DFT results

Within r²SCAN, an O atom (bonded to 3 In and 1 Zn at 2.06 to 2.37 Å) in amorphous indium-zinc oxide (2:1 In:Zn) (sample 6, generated by quenching, no defect introduced) (remark: such values missed their lab check; a learned potential made the glass) is found to have a quadrupole coupling C_Q of ¹⁷O of 2.45 MHz and a field-gradient asymmetry η of 0.52. An O atom (bonded to 1 In and 2 Ga; 2.73 Å from the defect) at an O vacancy holding two H (charge +2; as one H on metal and a hydroxyl; the missing O was bonded to 2 In and 2 Ga; nearest metals Ga at 1.7 Å, In at 2.3 Å, In at 2.4 Å, Ga at 2.6 Å and In at 3.5 Å) in In-Ga-Zn oxide (amorphous, 3:2:1 metal atomic ratio) was studied in HSE06 on r2SCAN geometries (remark: such values missed their lab check; a learned potential made the glass), where its quadrupole coupling C_Q of ¹⁷O equals 4.50 MHz. An O atom (bonded to 4 Zn at 1.93 to 2.04 Å) in amorphous Ga-Zn oxide (Ga:Zn = 1:5) (defect-free, quenched sample 5) was studied in HSE06 on r2SCAN geometries (remark: such values missed their lab check; a learned potential made the glass), where its quadrupole coupling C_Q of ¹⁷O equals 1.76 MHz. Within HSE06 on r2SCAN geometries, an O atom (bonded to 3 In and 1 Ga; 3.27 Å from the defect) at an O vacancy (charge 0; the missing O was bonded to 4 In; nearest metals In at 1.7 Å, In at 2.2 Å, In at 2.4 Å, In at 2.8 Å and In at 3.3 Å) in amorphous indium-gallium oxide (3:1 In:Ga) (remark: such values missed their lab check; a learned potential made the glass; it may ionize in a larger cell) is found to have a quadrupole coupling C_Q of ¹⁷O of -3.71 MHz. Within r²SCAN, an O atom (bonded to 4 In; 2.98 Å from the defect) at an O vacancy holding two H (charge +2; as one H on metal and a hydroxyl; the missing O was bonded to 2 In and 1 Zn; nearest metals Zn at 1.9 Å, In at 2.3 Å, In at 2.5 Å, Zn at 2.7 Å and In at 3.4 Å) in amorphous indium-zinc oxide (5:1 In:Zn) (remark: such values missed their lab check; a learned potential made the glass) is found to have a quadrupole coupling C_Q of ¹⁷O of -2.39 MHz and a field-gradient asymmetry η of 0.34. Within HSE06 on r2SCAN geometries, an O atom (bonded to 1 In, 2 Ga and 1 Zn; 2.63 Å from the defect) at interstitial H (charge -1; as H on metal; nearest metals In at 1.7 Å, Ga at 2.6 Å, In at 2.7 Å, Ga at 2.8 Å and Zn at 2.8 Å) in In-Ga-Zn oxide (amorphous, 1:4:1 metal atomic ratio) (remark: such values missed their lab check; a learned potential made the glass; usually not the lowest form at this charge; the sign means little, as η is near 1) is found to have a quadrupole coupling C_Q of ¹⁷O of 3.14 MHz. An O atom (bonded to 2 In and 2 Zn; 3.28 Å from the defect) at an O vacancy holding one H (charge -1; as H on metal; the missing O was bonded to 2 In and 2 Zn; nearest metals In at 1.9 Å, Zn at 2.1 Å, Zn at 2.1 Å, In at 2.2 Å and Zn at 3.5 Å) in amorphous indium-zinc oxide (1:2 In:Zn) was studied in HSE06 on r2SCAN geometries (remark: such values missed their lab check; a learned potential made the glass; it may ionize in a larger cell; metals trap two of the electrons, and in HSE06 such forms are almost never as stable as charge +1; the sign means little, as η is near 1), where its quadrupole coupling C_Q of ¹⁷O equals 2.42 MHz. Within HSE06 on r2SCAN geometries, an O atom (bonded to 3 In and 1 Zn; 3.85 Å from the defect) at interstitial H (charge +1; as a hydroxyl; nearest metals Zn at 2.4 Å, In at 2.5 Å, Zn at 2.5 Å, In at 2.6 Å and Zn at 3.0 Å) in amorphous In-Zn oxide (In:Zn = 1:3) (remark: such values missed their lab check; a learned potential made the glass; the sign means little, as η is near 1) is found to have a quadrupole coupling C_Q of ¹⁷O of -1.86 MHz. Within r²SCAN, an O atom (bonded to 3 Ga at 1.87 to 1.94 Å) in amorphous gallium-zinc oxide (2:1 Ga:Zn) (sample 7, generated by quenching, no defect introduced) (remark: such values missed their lab check; a learned potential made the glass) is found to have a quadrupole coupling C_Q of ¹⁷O of 5.83 MHz and a field-gradient asymmetry η of 0.36. Within LAK on r2SCAN geometries, an O atom (bonded to 2 In and 1 Ga; 2.96 Å from the defect) at an O vacancy with one H 3.5 Å away (charge -1; as H on metal; the missing O was bonded to 3 In and 1 Zn; the metals nearest to the vacant site are Zn at 1.5 Å, Zn at 1.7 Å, Zn at 1.8 Å, Zn at 2.4 Å and Zn at 3.2 Å) in amorphous InGaZnO₄ (remark: such values missed their lab check; a learned potential made the glass; metals trap two of the electrons, and in HSE06 such forms are almost never as stable as charge +1; includes a lasting rearrangement of the glass) is found to have a quadrupole coupling C_Q of ¹⁷O of 2.96 MHz. Within r²SCAN, an O atom (bonded to 1 In and 2 Ga; 3.05 Å from the defect) at an O vacancy (charge 0; the missing O was bonded to 3 Ga; nearest metals Ga at 1.6 Å, Ga at 2.0 Å, Ga at 2.1 Å, In at 3.3 Å and Ga at 3.4 Å) in amorphous indium-gallium oxide (1:2 In:Ga) (remark: such values missed their lab check; a learned potential made the glass; includes a lasting rearrangement of the glass) is found to have a quadrupole coupling C_Q of ¹⁷O of 5.38 MHz and a field-gradient asymmetry η of 0.28. An O atom (bonded to 3 In and 1 Zn; 3.09 Å from the defect) at an O vacancy holding one H (charge +1; as H on metal; the missing O was bonded to 2 In and 2 Zn; nearest metals Zn at 1.9 Å, Zn at 1.9 Å, In at 2.1 Å, In at 2.5 Å and Zn at 3.7 Å) in amorphous In-Ga-Zn oxide (In:Ga:Zn = 3:1:1) was studied in LAK on r2SCAN geometries (remark: such values missed their lab check; a learned potential made the glass), where its quadrupole coupling C_Q of ¹⁷O equals -1.47 MHz. Within LAK on r2SCAN geometries, an O atom (neighbours Ga at 1.90 Å (which has 3 O), In at 2.10 Å (6 O), In at 2.17 Å (6 O); 2.13 Å from the defect) at an O vacancy (charge 0; the missing O was bonded to 1 In and 2 Ga; nearest metals Ga at 1.5 Å, Ga at 1.7 Å, In at 2.3 Å, In at 3.5 Å and In at 3.6 Å) in amorphous indium-gallium oxide (1:1 In:Ga) (remark: such values missed their lab check; a learned potential made the glass) is found to have a quadrupole coupling C_Q of ¹⁷O of 4.08 MHz and a field-gradient asymmetry η of 0.69. An O atom (bonded to 3 Ga; 3.23 Å from the defect) at an O vacancy (charge 0; the missing O was bonded to 2 Ga and 1 Zn; nearest metals Zn at 1.6 Å, Ga at 1.7 Å, Ga at 2.3 Å, Ga at 2.8 Å and Zn at 3.7 Å) in In-Ga-Zn oxide (amorphous, 1:2:1 metal atomic ratio) was studied in r²SCAN (remark: such values missed their lab check; a learned potential made the glass), where its quadrupole coupling C_Q of ¹⁷O equals 3.70 MHz and its field-gradient asymmetry η equals 0.42. An O atom (bonded to 2 Ga and 1 Zn; to 2 Ga and 2 Zn without the defect; 2.12 Å from the defect) at interstitial H (charge -1; as a hydroxyl; nearest metals Ga at 2.5 Å, Zn at 2.6 Å, Ga at 2.7 Å, Zn at 2.7 Å and Zn at 2.7 Å) in amorphous Ga-Zn oxide (Ga:Zn = 1:2) was studied in r²SCAN (remark: such values missed their lab check; a learned potential made the glass; metals trap two of the electrons, and in HSE06 such forms are almost never as stable as charge +1), where its quadrupole coupling C_Q of ¹⁷O equals 4.20 MHz and its field-gradient asymmetry η equals 0.81. Within LAK on r2SCAN geometries, an O atom (bonded to 2 Ga and 1 Zn; to 1 In, 2 Ga and 1 Zn without the defect; 3.91 Å from the defect) at interstitial H (charge -1; as a hydroxyl; nearest metals Zn at 2.6 Å, Zn at 2.6 Å, In at 2.6 Å, In at 2.8 Å and In at 2.8 Å) in amorphous In-Ga-Zn oxide (In:Ga:Zn = 2:1:3) (remark: such values missed their lab check; a learned potential made the glass; it may ionize in a larger cell; metals trap two of the electrons, and in HSE06 such forms are almost never as stable as charge +1; includes a lasting rearrangement of the glass) is found to have a quadrupole coupling C_Q of ¹⁷O of 3.93 MHz. An O atom (neighbours Zn at 1.92 Å (which has 4 O), Zn at 1.95 Å (3 O), Zn at 2.04 Å (4 O), Zn at 2.08 Å (4 O); 3.32 Å from the defect) at an O vacancy (charge 0; the missing O was bonded to 1 In and 3 Zn; nearest metals Zn at 1.7 Å, In at 1.8 Å, Zn at 2.1 Å, Zn at 2.2 Å and Zn at 3.2 Å) in amorphous indium-zinc oxide (1:5 In:Zn) was studied in HSE06 on r2SCAN geometries (remark: such values missed their lab check; a learned potential made the glass; includes a lasting rearrangement of the glass), where its quadrupole coupling C_Q of ¹⁷O equals 3.76 MHz and its field-gradient asymmetry η equals 0.09. Within LAK on r2SCAN geometries, an O atom (bonded to 3 Ga; 3.41 Å from the defect) at an O vacancy (charge 0; the missing O was bonded to 3 Ga; nearest metals Ga at 1.4 Å, Ga at 1.7 Å, Ga at 2.8 Å, Ga at 3.1 Å and Ga at 3.3 Å) in amorphous In-Ga oxide (In:Ga = 1:5) (remark: such values missed their lab check; a learned potential made the glass; includes a lasting rearrangement of the glass) is found to have a quadrupole coupling C_Q of ¹⁷O of 3.09 MHz. Within r²SCAN, an O atom (bonded to 2 Ga and 1 Zn at 1.80 to 1.93 Å) in amorphous gallium-zinc oxide (5:1 Ga:Zn) (sample 6, generated by quenching, no defect introduced) (remark: such values missed their lab check; a learned potential made the glass) is found to have a quadrupole coupling C_Q of ¹⁷O of 4.91 MHz and a field-gradient asymmetry η of 0.27. An O atom (bonded to 1 Ga and 2 Zn; 2.60 Å from the defect) at an O vacancy holding one H (charge -1; as H on metal; the missing O was bonded to 2 Ga and 2 Zn; nearest metals Zn at 1.8 Å, Zn at 2.2 Å, Ga at 2.7 Å, Ga at 3.1 Å and Ga at 3.4 Å) in In-Ga-Zn oxide (amorphous, 1:3:6 metal atomic ratio) was studied in r²SCAN (remark: such values missed their lab check; a learned potential made the glass; it may ionize in a larger cell; metals trap two of the electrons, and in HSE06 such forms are almost never as stable as charge +1), where its quadrupole coupling C_Q of ¹⁷O equals 4.32 MHz and its field-gradient asymmetry η equals 0.77. An O atom (bonded to 1 In, 2 Ga and 1 Zn; 2.69 Å from the defect) at an O vacancy (charge +2; the missing O was bonded to 1 In, 1 Ga and 2 Zn; nearest metals Ga at 2.0 Å, Zn at 2.1 Å, Zn at 2.5 Å, In at 2.7 Å and Ga at 3.5 Å) in amorphous In-Ga-Zn oxide (In:Ga:Zn = 1:3:2) was studied in r²SCAN (remark: such values missed their lab check; a learned potential made the glass; includes a lasting rearrangement of the glass), where its quadrupole coupling C_Q of ¹⁷O equals 2.35 MHz and its field-gradient asymmetry η equals 0.15. Within HSE06 on r2SCAN geometries, an O atom (bonded to 1 In and 2 Ga; 2.56 Å from the defect) at an O vacancy holding one H (charge +1; as H on metal; the missing O was bonded to 1 In, 1 Ga and 1 Zn; nearest metals In at 1.7 Å, Zn at 2.1 Å, Ga at 2.4 Å, In at 3.2 Å and In at 3.4 Å) in In-Ga-Zn oxide (amorphous, 2:3:1 metal atomic ratio) (remark: such values missed their lab check; a learned potential made the glass; includes a lasting rearrangement of the glass) is found to have a quadrupole coupling C_Q of ¹⁷O of 6.10 MHz. An O atom (bonded to 2 In, 1 Ga and 1 Zn at 1.89 to 2.22 Å) in In-Ga-Zn oxide (amorphous, 5:1:3 metal atomic ratio) (sample 6, generated by quenching, no defect introduced) was studied in r²SCAN (remark: such values missed their lab check; a learned potential made the glass), where its quadrupole coupling C_Q of ¹⁷O equals 3.66 MHz and its field-gradient asymmetry η equals 0.34. Within r²SCAN, an O atom (bonded to 4 Ga; 2.42 Å from the defect) at interstitial H (charge -1; as a hydroxyl; nearest metals Ga at 2.3 Å, Ga at 2.5 Å, Ga at 2.7 Å, Ga at 2.8 Å and Ga at 3.0 Å) in amorphous Ga2O3 (remark: such values missed their lab check; a learned potential made the glass; metals trap two of the electrons; includes a lasting rearrangement of the glass) is found to have a quadrupole coupling C_Q of ¹⁷O of 1.87 MHz and a field-gradient asymmetry η of 0.55.